Simulation summary

According to a dielectric-dependent hybrid + spin-orbit coupling, BaSnO$_{3}$/BaSn$_{0.75}$Ti$_{0.25}$O$_{3}$ grown on BaSnO$_{3}$(001) has a valence band offset (BaSnO$_{3}$ relative to BaSn$_{0.75}$Ti$_{0.25}$O$_{3}$) of -0.181 eV, a calculated band gap E$_{g}$ of BaSnO$_{3}$ of 3.031 eV and a calculated band gap E$_{g}$ of BaSn$_{0.75}$Ti$_{0.25}$O$_{3}$ of 4.171 eV.

At the HSE06 + spin-orbit coupling level, Al0.1875Ga0.8125N/In0.125Al0.625Ga0.25N on GaN(0001) (remark: this method failed a lab check: barrier for holes) shows a valence band offset (Al$_{0.1875}$Ga$_{0.8125}$N relative to In$_{0.125}$Al$_{0.625}$Ga$_{0.25}$N) of 0.125 eV.